First-principles data

DFT-HSE06 gives rhombohedral Ba2AgP (barium silver phosphide) [#166] a calculated direct band gap of 1.325 eV. DFT (LDA) gives trigonal Al3AsSb2 [#156] a calculated direct band gap of 0.469 eV.